DFT results

When PoCO3 in R3m, #160 is calculated with HSE06 with spin-orbit coupling, the Rashba character of the spin texture around the valence band maximum in HSE06 is 0.00 %.
We ran HSE06 with spin-orbit coupling on Na8Pd4TeS7 in P1 and found that its Rashba character of the spin texture around the valence band maximum in HSE06 is 11 %.
When PbCNI in P3m1, #156 is calculated with HSE06 with spin-orbit coupling, the Rashba character of the spin texture around the valence band maximum in HSE06 is 100 %.
When BiCO3F in Amm2, #38 is calculated with HSE06 with spin-orbit coupling, the Rashba character of the spin texture around the valence band maximum in HSE06 is 0.00 %.